compound & system & functional & remark & result \\
\hline
HBr/a-Si$_{3}$N$_{4}$ (4.3 NH$_{2}$ nm⁻², 4.3 NH nm⁻²) & coverage 0.86 per nm², reacted: split into Br (unbound) and H (on N), 1 Br-H bond opened & RPBE-D3//r2SCAN+rVV10 & not checked against measurements; one small patch, and a learned potential made the glass; the surface is metastable, as it has a lower form; other products may be lower & reactive adsorption energy E$_{ads}$ vs. gas-phase adsorbate (more negative = stronger binding) -1.47 eV \\
the gas-phase dissociation InMe2(tBu) → InMe(tBu) + CH3 & - & PBE0-D3(BJ)//ωB97X-D3(BJ) & not checked against measurements & bond cleavage energy at 0 K 2.52 eV \\
gas-phase dissociative ionization e⁻ + Pd(allyl)(OH) → Pd(allyl) + OH⁺ + 2 e⁻ & - & ωB97M-V//ωB97X-D3(BJ) & not checked against measurements; unsure, as CCSD(T) disagrees & 0 K thermochemical threshold energy 16.20 eV \\
W(110) with 8.0×10¹⁴ O/cm² on its terrace & etch step *WO2 + *O → WO3(g) (the W is an adatom, and takes O from the terrace), surface unit cell of 1.13 nm² & r2SCAN+rVV10 & - & Bader charge of the reacting O atom at the transition state -1.13 e \\
Lu-doped wurtzite AlN with Lu on 33.3% of cation sites & (0001) monodomain film, in-plane biaxial strain +1%, a single quasi-random Al$_{32}$Lu$_{16}$N$_{48}$ configuration & GGA-PBEsol & the same calculation in r2SCAN+rVV10 missed its lab check & d$_{33}$,f along the film normal 13.38 pm/V \\
gaseous SiF2 & name: silicon difluoride & ωB97X-D3(BJ) & - & harmonic vibrational wavenumber (mode 1 of 3, in increasing order) 341 1/cm; harmonic vibrational wavenumber (mode 2 of 3, in increasing order) 857 1/cm; harmonic vibrational wavenumber (mode 3 of 3, in increasing order) 868 1/cm \\
gas-phase reaction Si(CH3)3(OCH3) + Si(OH)(OSiH3)3 → Si(OH)(CH3)3 + Si(OCH3)(OSiH3)3 & second reactant: a molecular model of a lone silanol; surface modeled: silica & transition-state theory with Eckart tunneling on ωB97M-V//ωB97X-D3(BJ) & not checked against measurements; part of the path wasn't followed, so the barrier may be higher & log10 of the per-collision reaction probability at 100 °C in the high-pressure limit -19.0; log10 of the per-collision reaction probability at 200 °C in the high-pressure limit -16.9; log10 of the per-collision reaction probability at 300 °C in the high-pressure limit -15.5; log10 of the per-collision reaction probability at 400 °C in the high-pressure limit -14.4 \\
H-covered Si(110) & reaction H* + H* → H2(g) (recombinative desorption) at two bonded surface atoms (Si-H and Si-H), surface cell area 1.25 nm² & HSE06-D3(BJ)//r2SCAN+rVV10 with a ωB97M-V cluster correction & r2SCAN+rVV10 missed its lab check on barriers & activation barrier 3.05 eV; E$_{b}$,rev referenced to the adsorbed products 0.81 eV \\
ZrO$_{2}$:Sr (Pca2₁, 3.12% cation-site substitution, 1.56% of O sites vacant for charge balance) & (001) film, +1% biaxial strain, Zr$_{31}$SrO$_{63}$ SQS cell, single domain, axis 1 = long axis, axis 3 ∥ P (fluorite reference) & r2SCAN+rVV10 & not checked against measurements & second-order elastic constant C11 311 GPa; second-order elastic constant C22 354 GPa; second-order elastic constant C33 344 GPa; second-order elastic constant C23 110 GPa; second-order elastic constant C13 92 GPa; second-order elastic constant C12 110 GPa \\
substitutional Cl on the S site in a freestanding puckered GeS monolayer & - & r2SCAN+rVV10 & the same atoms are lower as another defect; a lower bound, as the guest's own compounds aren't counted; not checked against measurements & formation energy in charge state 0, Ge-rich conditions, with Cl in equilibrium with Cl$_{2}$ gas 0.23 eV; formation energy in charge state 0, S-rich conditions, with Cl in equilibrium with Cl$_{2}$ gas 0.55 eV \\
elementary step MoOCl* → MoCl* + O* on β-Mo$_{2}$N(001) (Mo/N termination) & - & optB88-vdW//rev-vdW-DF2 & the same calculation in rev-vdW-DF2 missed its lab check & activation barrier relative to the adsorbed reactant 1.72 eV \\
the gas-phase dissociation GeMeBr → GeBr + CH3 & - & PBE0-D3(BJ)//ωB97X-D3(BJ) & not checked against measurements & bond cleavage energy at 0 K 2.62 eV \\